elementary reaction chain-C6* → CCCCC* + C* over Ir(211), chain-C6: a chain of bare carbon atoms / r2SCAN+rVV10//rev-vdW-DF2 (remark: the same calculation in rev-vdW-DF2 missed its lab check; a much lower path may exist) / Ea from the adsorbed reactant: 1.45 eV
Mo(110)-(2×1)-O surface (0.5 ML, threefold hollow sites), reaction N2H4 → NHNH2* + H* (dissociative adsorption), A = 1.12 nm² per surface cell / rev-vdW-DF2//r2SCAN+rVV10 (remark: not checked against measurements) / pre-reaction adsorption energy, negative when bound: -1.58 eV / reaction energy ΔE, separated reactants → product: -1.66 eV / reaction energy ΔE, separated reactants → product, at the most favorable site found: -2.41 eV